Computed values

We ran HSE06 on a vacancy–nitrogen defect pair (v_O–N_O) in cassiterite (tin(IV) oxide) (charge +2, spin 1/2, about C2v symmetry, nucleus: Sn with 4 O at 1.96 to 2.04 Å and 1 N at 2.07 Å, 2.07 Å from the atom with the most spin, mean of 2 alike) (remark: the isotropic part lacks core polarization) and found that its Fermi contact term of the ¹¹⁹Sn hyperfine interaction is 440 MHz and its anisotropic ¹¹⁹Sn hyperfine coupling constant b (A∥ = a + 2b) is 10.6 MHz.

When a vacancy–tin defect pair (v_O–Sn_Hf) in monoclinic hafnium(IV) oxide in P21/c, #14 (charge -1, spin 1/2, on the O site with 3 Hf at a mean 2.08 Å, about C1 symmetry, nucleus: Sn with 3 O at 2.12 to 2.44 Å, part of the defect and with the most spin) is calculated with HSE06 (remark: the isotropic part lacks core polarization), the Fermi contact term of the ¹¹⁹Sn hyperfine interaction is -9557 MHz and the anisotropic ¹¹⁹Sn hyperfine coupling constant b (A∥ = a + 2b) is -307 MHz.

When C on Si's site next to Sn on Si's site in α-quartz SiO2 in P3221 (charge +1, spin 1/2, about C1 symmetry, nucleus: Sn with 4 O at 1.88 to 1.99 Å, part of the defect, 3.41 Å from the atom with the most spin) is calculated with HSE06 (remark: the isotropic part lacks core polarization), the Fermi contact term of the ¹¹⁹Sn hyperfine interaction is -1.50 MHz and the anisotropic ¹¹⁹Sn hyperfine coupling constant b (A∥ = a + 2b) is -0.66 MHz.

When Sn on Si's site in β-Si3N4 in P63/m (charge -1, spin 1/2, about Cs symmetry, nucleus: Sn with 4 N at 2.03 to 2.11 Å, part of the defect and with the most spin) is calculated with r2SCAN on HSE06 geometries (remark: this charge is never the stable one; the isotropic part lacks core polarization), the Fermi contact term of the ¹¹⁹Sn hyperfine interaction is -12130 MHz and the anisotropic ¹¹⁹Sn hyperfine coupling constant b (A∥ = a + 2b) is -193 MHz.

When Sn on Si's site next to interstitial C in diamond cubic Si in Fd-3m (charge -1, spin 1/2, about Cs symmetry, nucleus: Sn with 4 Si at 2.55 to 2.63 Å, part of the defect, 3.24 Å from the atom with the most spin) is calculated with r2SCAN on HSE06 geometries (remark: probably depends on the cell's size; the isotropic part lacks core polarization), the Fermi contact term of the ¹¹⁹Sn hyperfine interaction is -538 MHz and the anisotropic ¹¹⁹Sn hyperfine coupling constant b (A∥ = a + 2b) is 28.0 MHz.